Computed values

AlCl adsorbed on the Al(CH3)-precovered (5.9 nm⁻²), Al/Rh-terminated RhAl(110) surface, supercell area of 1.01 nm² / rev-vdW-DF2 / minimum adsorbate–surface Al–Rh distance: 2.40 Å / shortest bond from adsorbate Al to surface Al: 2.76 Å / intra-adsorbate Al–Cl bond length: 2.18 Å